First-principles data

crystal  space group  system  functional  remark  result  experiment
MgCoTi2O6  R3  +1.2% uniaxial strain along [1-100]  DFT-PBE  -  max. atomic spin moment ms 2.488 μB; strain energy 0.864 meV atom⁻¹; uniaxial stress (tension positive) 2.504 GPa  -
MgZn3Cr8O16  Cm  -  DFT-r2SCAN  -  max. atomic spin moment ms 2.860 μB  -
calcite-type iron(III) borate  R-3c, no. 167  -  DFT-r2SCAN  -  max. atomic spin moment ms 4.140 μB  ordered moment = 4.7 μB (for Fe, 77 K)
rhombohedral Ni3CdRb4F12  R-3m, no. 166  -  DFT-r2SCAN  -  max. atomic spin moment ms 1.750 μB  -
hexagonal Ni12Lu2As7  P-6, no. 174  -  DFT-PBE  -  max. atomic spin moment ms 0.000 μB  -
rhombohedral AlCr3B6O15  R3, no. 146  -  DFT-r2SCAN  -  max. atomic spin moment ms 2.870 μB  -
tetragonal MnNi4C2Si  I4/mcm, no. 140  -  DFT-PBE  -  max. atomic spin moment ms 2.580 μB  -
monoclinic Sb2RuFeO6  C2/m, no. 12  P = 20 GPa  DFT-PBE  doubtful  max. atomic spin moment ms 1.835 μB  -